Zr3NbAl2C2 (P3m1), +1% biaxial strain in the (0001) plane by PET-OMat-S (machine-learned potential) -> energy relative to the unstrained cell 2.938 meV/atom, mean in-plane stress, positive in tension 2.788 GPa
stannite Cu₂CdSnS₄, +0.5% uniaxial strain along [110] by PET-OMat-S (machine-learned potential) -> energy relative to the unstrained cell 0.113 meV/atom, uniaxial stress, positive in tension 0.338 GPa
CuCo₂Sn₂ (Pmma), -0.8% biaxial strain in the (100) plane by PET-OMat-S (machine-learned potential) -> energy relative to the unstrained cell 1.585 meV/atom, mean in-plane stress, positive in tension -2.050 GPa
Al₃Sc₂In₂N₇ (I4/mmm), +1.5% biaxial strain in the (001) plane, other dimensions held by PET-OMAD-S (machine-learned potential) -> energy relative to the unstrained cell 6.747 meV/atom, mean in-plane stress, positive in tension 6.537 GPa